Simulation summary

Task: estimate the LC-ωPBE-D3(BJ)/SMD//B3LYP-D4 with no outer waters result for the aqueous conversion of [TiF2(OH)3(H2O)]²⁻ (octahedral, doublet) to [TiF2(OH)3]²⁻ (trigonal bipyramidal, doublet) (balanced with H2O(l)) (remark: not checked against measurements).
Answer: Gibbs energy change under standard-state conditions at 25 °C -20.9 kJ/mol

Q: What does r2SCAN-D4/SMD//B3LYP-D4 with no outer waters give for the aqueous conversion of [Zr(C4H3O6)(OH)2(H2O)2]⁻ (distorted pentagonal bipyramidal, singlet, ligand bound by 1 alcohol O, 1 alcohol OH and 1 carboxyl O, protonated at coordinated alcohol O) to [Zr(C4H4O6)(OH)3]⁻ (octahedral, singlet, ligand bound by 1 alcohol OH and 2 carboxyl O, protonated at alcohol O and coordinated alcohol O) (balanced by liquid water; ligand, in any protonation state: L-tartrate) (remark: not checked against measurements)?
A: The Gibbs energy change under standard-state conditions at 25 °C is -15.7 kJ/mol.

Q: What does r2SCAN-D4/SMD//B3LYP-D4 with no outer waters give for the aqueous conversion of [Ba(H3SiO4)(H2O)8]⁺ (capped square antiprismatic, singlet, ligand bound by 1 OH, protonated at O ×2 and coordinated O) to [Ba(H3SiO4)(H2O)6]⁺ (dodecahedral, singlet, ligand bound by 1 O and 1 OH, protonated at O ×2 and coordinated O) (balanced by liquid water; ligand, in any protonation state: silicate) (remark: not checked against measurements)?
A: The Gibbs energy change under standard-state conditions at 25 °C is 7.0 kJ/mol.

Q: What does r2SCAN-D4/SMD//B3LYP-D4 with no outer waters give for the aqueous conversion of [Y(C2H5O7P2)(H2O)6] (square antiprismatic, singlet, ligand bound by 2 phosphoryl O, protonated at alcohol O and phosphoryl O) to [Y(C2H5O7P2)(H2O)4] (capped trigonal prismatic, singlet, ligand bound by 3 phosphoryl O, protonated at alcohol O and phosphoryl O) (balanced by liquid water; ligand, in any protonation state: 1-hydroxyethane-1,1-diphosphonate) (remark: not checked against measurements)?
A: The Gibbs energy change under standard-state conditions at 25 °C is 12.9 kJ/mol.

Task: estimate the PBE0-D3(BJ)/SMD//B3LYP-D4 with no outer waters result for the aqueous conversion of [NbO(C2H3O2)(OH)2(H2O)2] (distorted octahedral, singlet, ligand bound by 1 carboxyl O) to [NbO(C2H3O2)(OH)2] (square pyramidal, singlet, ligand bound by 2 carboxyl O) (balanced by liquid water; ligand, in any protonation state: acetate) (remark: not checked against measurements).
Answer: Gibbs energy change under standard-state conditions at 25 °C 1.9 kJ/mol

Q: What does PBE0-D3(BJ)/SMD//B3LYP-D4 with no outer waters give for the aqueous conversion of [Ca(C3H3O4)(H2O)6]⁺ (dodecahedral, singlet, ligand bound by 2 carboxyl O, protonated at carboxyl O) to [Ca(C3H3O4)(H2O)7]⁺ (dodecahedral, singlet, ligand bound by 1 carboxyl O, protonated at carboxyl O) (balanced by liquid water; ligand, in any protonation state: malonate) (remark: not checked against measurements)?
A: The Gibbs energy change under standard-state conditions at 25 °C is 30.0 kJ/mol.

Q: What does PBE0-D3(BJ)/SMD//B3LYP-D4 with no outer waters give for the aqueous conversion of [Pb(C4H3O6)(H2O)]⁻ (distorted seesaw, singlet, ligand bound by 1 alcohol O, 1 alcohol OH and 1 carboxyl O, protonated at coordinated alcohol O) to [Pb(C4H3O6)]⁻ (trigonal pyramidal, singlet, ligand bound by 1 alcohol O and 2 carboxyl O, protonated at alcohol O) (balanced by liquid water; ligand, in any protonation state: L-tartrate) (remark: not checked against measurements)?
A: The Gibbs energy change under standard-state conditions at 25 °C is -13.4 kJ/mol.

Task: estimate the ωB97M-V/SMD//B3LYP-D4 with no outer waters result for the aqueous conversion of [Hf(C4H3O6)(H2O)5]⁺ (dodecahedral, singlet, ligand bound by 1 alcohol O and 2 carboxyl O, protonated at alcohol O) to [Hf(C4H3O6)(H2O)4]⁺ (capped octahedral, singlet, ligand bound by 1 alcohol O and 2 carboxyl O, protonated at alcohol O) (balanced by liquid water; ligand, in any protonation state: L-tartrate) (remark: not checked against measurements).
Answer: Gibbs energy change under standard-state conditions at 25 °C 3.7 kJ/mol

Task: estimate the LC-ωPBE-D3(BJ)/SMD//B3LYP-D4 with no outer waters result for the aqueous conversion of [TiO(C6H5NO2)(H2O)4]²⁺ (distorted octahedral, singlet, ligand bound by 1 carboxyl O, protonated at ring N) to [Ti(C6H5NO2)(OH)2(H2O)3]²⁺ (octahedral, singlet, ligand bound by 1 carboxyl O, protonated at ring N) (balanced by liquid water; ligand, in any protonation state: picolinate) (remark: not checked against measurements).
Answer: Gibbs energy change under standard-state conditions at 25 °C 8.2 kJ/mol

Q: What does r2SCAN-D4/SMD//B3LYP-D4 with no outer waters give for the aqueous conversion of [Ce(CH3O3S)(H2O)8]²⁺ (tricapped trigonal prismatic, doublet, ligand bound by 1 sulfuryl O) to [Ce(CH3O3S)(H2O)7]²⁺ (tricapped trigonal prismatic, doublet, ligand bound by 2 sulfuryl O) (balanced by liquid water; ligand, in any protonation state: methanesulfonate) (remark: not checked against measurements; Ce's f orbital was held fixed, which can move it by several kJ/mol)?
A: The Gibbs energy change under standard-state conditions at 25 °C is -0.6 kJ/mol.

Task: estimate the LC-ωPBE-D3(BJ)/SMD//B3LYP-D4 with no outer waters result for the aqueous conversion of [In(C3H4N2)2(OH)(H2O)3]²⁺ (octahedral, singlet, ligand bound by 2 ring N, protonated at ring N ×2) to [In(C3H4N2)2(OH)(H2O)4]²⁺ (pentagonal bipyramidal, singlet, ligand bound by 2 ring N, protonated at ring N ×2) (balanced by liquid water; ligand, in any protonation state: pyrazole) (remark: not checked against measurements).
Answer: Gibbs energy change under standard-state conditions at 25 °C 25.9 kJ/mol

Task: estimate the ωB97M-V/SMD//B3LYP-D4 with 12 explicit outer waters and a learned potential's vibrations result for the aqueous conversion of [Hf(C2H2O3)(H2O)6]²⁺ (dodecahedral, singlet, ligand bound by 1 alcohol O and 1 carboxyl O) to [Hf(C2H3O3)(OH)(H2O)5]²⁺ (dodecahedral, singlet, ligand bound by 1 alcohol OH and 1 carboxyl O, protonated at coordinated alcohol O) (balanced by liquid water; ligand, in any protonation state: glycolate) (remark: not checked against measurements; unsure by about 10 kJ/mol).
Answer: Gibbs energy change under standard-state conditions at 25 °C 5.0 kJ/mol

Q: What does r2SCAN-D4/SMD//B3LYP-D4 with no outer waters give for the aqueous conversion of [Ru(C2H6NO)(C2H7NO)(H2O)2]²⁺ (octahedral, doublet, ligand bound by 1 alcohol O, 1 alcohol OH and 2 amine N, protonated at coordinated alcohol O) to [Ru(C2H6NO)(C2H7NO)(H2O)3]²⁺ (octahedral, doublet, ligand bound by 1 alcohol O and 2 amine N, protonated at alcohol O) (balanced by liquid water; ligand, in any protonation state: ethanolamine) (remark: not checked against measurements)?
A: The Gibbs energy change under standard-state conditions at 25 °C is 22.8 kJ/mol.

Task: estimate the ωB97M-V/SMD//B3LYP-D4 with no outer waters result for the aqueous conversion of [Co(CH2N5)(CH3N5)(OH)(H2O)3]⁺ (octahedral, singlet, ligand bound by 2 ring N, protonated at ring N) to [Co(CH2N5)2(H2O)4]⁺ (octahedral, quintet, ligand bound by 2 ring N) (balanced by liquid water; ligand, in any protonation state: 5-aminotetrazolate) (remark: not checked against measurements).
Answer: Gibbs energy change under standard-state conditions at 25 °C -10.0 kJ/mol

Task: estimate the LC-ωPBE-D3(BJ)/SMD//B3LYP-D4 with no outer waters result for the aqueous conversion of [Sn(NH2OH)(OH)(H2O)2]⁺ (distorted seesaw, singlet, ligand bound by 1 O on N, protonated at amine N) to [Sn(NH2OH)(OH)(H2O)2]⁺ (seesaw, singlet, ligand bound by 1 amine N, protonated at O on N) (ligand, in any protonation state: hydroxylamine) (remark: not checked against measurements).
Answer: Gibbs energy change under standard-state conditions at 25 °C 2.9 kJ/mol

Task: estimate the PBE0-D3(BJ)/SMD//B3LYP-D4 with no outer waters result for the aqueous conversion of [ReO2(C6H6O7)(OH)(H2O)] (distorted octahedral, singlet, ligand bound by 1 alcohol O and 1 carboxyl O, protonated at carboxyl O ×2) to [ReO3(C6H7O7)] (trigonal bipyramidal, singlet, ligand bound by 1 alcohol O and 1 carboxyl O, protonated at carboxyl O ×3) (balanced by liquid water; ligand, in any protonation state: citrate) (remark: not checked against measurements).
Answer: Gibbs energy change under standard-state conditions at 25 °C -30.3 kJ/mol

Q: What does LC-ωPBE-D3(BJ)/SMD//B3LYP-D4 with no outer waters give for the aqueous conversion of [Pb(SO4)2(H2O)3]²⁻ (roughly square pyramidal, singlet, ligand bound by 2 sulfuryl O) to [Pb(SO4)2(H2O)2]²⁻ (seesaw, singlet, ligand bound by 2 sulfuryl O) (balanced by liquid water; ligand, in any protonation state: sulfate) (remark: not checked against measurements)?
A: The Gibbs energy change under standard-state conditions at 25 °C is -17.6 kJ/mol.

Q: What does ωB97M-V/SMD//B3LYP-D4 with 12 explicit outer waters and a learned potential's vibrations give for the aqueous conversion of [La(C6H6O7)(H2O)7]⁺ (capped square antiprismatic, singlet, ligand bound by 2 carboxyl O, protonated at alcohol O and carboxyl O) to [La(C6H6O7)(H2O)6]⁺ (dodecahedral, singlet, ligand bound by 2 carboxyl O, protonated at alcohol O and carboxyl O) (balanced by liquid water; ligand, in any protonation state: citrate) (remark: not checked against measurements; unsure by about 10 kJ/mol)?
A: The Gibbs energy change under standard-state conditions at 25 °C is 5.0 kJ/mol.

Q: What does r2SCAN-D4/SMD//B3LYP-D4 with no outer waters give for the aqueous conversion of [TiO(C2H4O2)(OH)2]²⁻ (distorted square pyramidal, singlet, ligand bound by 2 alcohol O) to [Ti(C2H4O2)(OH)4]²⁻ (octahedral, singlet, ligand bound by 2 alcohol O) (balanced by liquid water; ligand, in any protonation state: ethylene glycol) (remark: not checked against measurements)?
A: The Gibbs energy change under standard-state conditions at 25 °C is 2.0 kJ/mol.

Q: What does r2SCAN-D4/SMD//B3LYP-D4 with no outer waters give for the aqueous conversion of [Ru(C6H4O2)2(OH)(H2O)]²⁻ (octahedral, doublet, ligand bound by 4 phenolic O) to [Ru(C6H4O2)2(OH)]²⁻ (square pyramidal, quartet, ligand bound by 4 phenolic O) (balanced by liquid water; ligand, in any protonation state: catecholate) (remark: not checked against measurements)?
A: The Gibbs energy change under standard-state conditions at 25 °C is 40.5 kJ/mol.

Task: estimate the LC-ωPBE-D3(BJ)/SMD//B3LYP-D4 with no outer waters result for the aqueous conversion of [Mn(CH2N5)(OH)(H2O)4] (distorted octahedral, sextet, ligand bound by 1 ring N) to [Mn(CH2N5)(OH)(H2O)2] (tetrahedral, sextet, ligand bound by 1 ring N) (balanced by liquid water; ligand, in any protonation state: 5-aminotetrazolate) (remark: not checked against measurements).
Answer: Gibbs energy change under standard-state conditions at 25 °C -8.2 kJ/mol

Q: What does LC-ωPBE-D3(BJ)/SMD//B3LYP-D4 with no outer waters give for the aqueous conversion of [Hf(C7H4O3)(OH)2(H2O)3] (distorted capped trigonal prismatic, singlet, ligand bound by 1 carboxyl O and 1 phenolic O) to [Hf(C7H4O3)(OH)2(H2O)2] (octahedral, singlet, ligand bound by 1 carboxyl O and 1 phenolic O) (balanced by liquid water; ligand, in any protonation state: salicylate) (remark: not checked against measurements)?
A: The Gibbs energy change under standard-state conditions at 25 °C is -20.3 kJ/mol.

Task: estimate the PBE0-D3(BJ)/SMD//B3LYP-D4 with no outer waters result for the aqueous conversion of [VO(C6H5O2)2(H2O)2]⁺ (distorted octahedral, singlet, ligand bound by 2 phenolic O and 1 phenolic OH, protonated at coordinated phenolic O and phenolic O) to [VO(C6H5O2)(C6H6O2)(OH)(H2O)2]⁺ (octahedral, singlet, ligand bound by 1 phenolic O and 1 phenolic OH, protonated at coordinated phenolic O and phenolic O ×2) (balanced by liquid water; ligand, in any protonation state: catecholate) (remark: not checked against measurements).
Answer: Gibbs energy change under standard-state conditions at 25 °C 32.0 kJ/mol

Task: estimate the PBE0-D3(BJ)/SMD//B3LYP-D4 with no outer waters result for the aqueous conversion of [Cu(C8H4O4)(H2O)5] (octahedral, doublet, ligand bound by 1 carboxyl O) to [Cu(C8H4O4)(H2O)3] (square pyramidal, doublet, ligand bound by 2 carboxyl O) (balanced by liquid water; ligand, in any protonation state: phthalate) (remark: not checked against measurements).
Answer: Gibbs energy change under standard-state conditions at 25 °C -15.5 kJ/mol

Q: What does ωB97M-V/SMD//B3LYP-D4 with 12 explicit outer waters and a learned potential's vibrations give for the aqueous conversion of [In(C2HO4)(H2O)5]²⁺ (octahedral, singlet, ligand bound by 1 carboxyl O, protonated at carboxyl O) to [In(C2HO4)(H2O)4]²⁺ (octahedral, singlet, ligand bound by 2 carboxyl O, protonated at carboxyl O) (balanced by liquid water; ligand, in any protonation state: oxalate) (remark: not checked against measurements; unsure by about 10 kJ/mol)?
A: The Gibbs energy change under standard-state conditions at 25 °C is 19.0 kJ/mol.

Task: estimate the r2SCAN-D4/SMD//B3LYP-D4 with no outer waters result for the aqueous conversion of [Sn(C2H3N3)2(H2O)3]²⁺ (roughly square pyramidal, singlet, ligand bound by 2 ring N, protonated at ring N ×2) to [Sn(C2H3N3)2(H2O)]²⁺ (trigonal pyramidal, singlet, ligand bound by 2 ring N, protonated at ring N ×2) (balanced by liquid water; ligand, in any protonation state: 1,2,4-triazole) (remark: not checked against measurements).
Answer: Gibbs energy change under standard-state conditions at 25 °C 2.7 kJ/mol